First-principles data

HISS predicts that K2BaW2O8 (potassium barium tungsten oxide) (R-3m) has a shear modulus (VRH average) of 13.01 GPa, a VRH Young's modulus of 34.88 GPa, a C11 of 51.15 GPa, a C12 of 24.71 GPa, a C13 of 25.12 GPa and a C33 of 83.65 GPa.

PBEsol gives CdAlBiS (cadmium aluminum bismuth sulfide) (R3m) a shear modulus (VRH average) of 19.02 GPa, a VRH Young's modulus of 50.39 GPa, a C11 of 78.08 GPa, a C12 of 35.28 GPa, a C13 of 29.34 GPa and a C33 of 87.93 GPa.

PET-OMat-S (machine-learned potential) gives TiMoWAl intermetallic (P4mm) a shear modulus (VRH average) of 78.45 GPa, a VRH Young's modulus of 204.4 GPa, a C11 of 267.0 GPa, a C12 of 135.7 GPa, a C13 of 137.4 GPa and a C33 of 212.5 GPa.

PET-OMat-S (machine-learned potential) gives Zn4RhNi intermetallic (I4/mmm) a shear modulus (VRH average) of 45.43 GPa, a VRH Young's modulus of 118.3 GPa and a Poisson's ratio (Hill) of 0.302.

PET-OMAD-S (machine-learned potential) gives PdSb2 (palladium antimonide) (Pnnm) a shear modulus (VRH average) of 26.57 GPa, a VRH Young's modulus of 72.49 GPa, a Poisson's ratio (Hill) of 0.364, a polycrystalline longitudinal sound velocity of 3.877 km/s, a S-wave velocity of the polycrystalline material of 1.791 km/s and a Debye temperature derived from elastic moduli of 210.0 K.

SevenNet-0 (machine-learned potential) predicts that Lu2IrNi3 (R-3m) has a shear modulus (VRH average) of 38.29 GPa, a VRH Young's modulus of 104.9 GPa, a C11 of 207.2 GPa, a C12 of 106.2 GPa, a C13 of 104.6 GPa and a C33 of 171.8 GPa.

r²SCAN predicts that chalcopyrite CdP2Si has a shear modulus (VRH average) of 43.02 GPa, a VRH Young's modulus of 110.2 GPa, a C11 of 127.9 GPa, a C12 of 58.93 GPa, a C13 of 67.18 GPa and a C33 of 110.4 GPa.

PET-MAD-S 1.6 (machine-learned potential) predicts that Ca2RuZn3 intermetallic (R-3m) has a shear modulus (VRH average) of 27.89 GPa, a VRH Young's modulus of 74.28 GPa, a C11 of 92.91 GPa, a C12 of 50.66 GPa, a C13 of 64.29 GPa and a C33 of 139.1 GPa.

PET-OMAD-S (machine-learned potential) gives Sc2AlN3 (scandium aluminum nitride) (C2/m) a shear modulus (VRH average) of 159.4 GPa, a VRH Young's modulus of 382.0 GPa, a Poisson's ratio (Hill) of 0.198, a polycrystalline longitudinal sound velocity of 9.939 km/s, a S-wave velocity of the polycrystalline material of 6.099 km/s and a Debye temperature derived from elastic moduli of 922.3 K.

PET-OMAD-S (machine-learned potential) predicts that Sc2CdSi2 (scandium cadmium silicide) (P4/mbm) has a shear modulus (VRH average) of 53.99 GPa, a VRH Young's modulus of 135.6 GPa, a C11 of 144.0 GPa, a C12 of 63.47 GPa, a C13 of 73.76 GPa and a C33 of 123.6 GPa.

PBEsol predicts that GeSSe (I2_12_12_1) has a shear modulus (VRH average) of 12.61 GPa, a VRH Young's modulus of 31.16 GPa, a Poisson's ratio (Hill) of 0.236, a polycrystalline longitudinal sound velocity of 3.007 km/s and a S-wave velocity of the polycrystalline material of 1.768 km/s.

SevenNet-l3i5 (machine-learned potential) predicts that CaLi2OSe (P4/mmm) has a shear modulus (VRH average) of 36.40 GPa, a VRH Young's modulus of 90.93 GPa, a C11 of 99.46 GPa, a C12 of 51.50 GPa, a C13 of 30.13 GPa and a C33 of 121.3 GPa.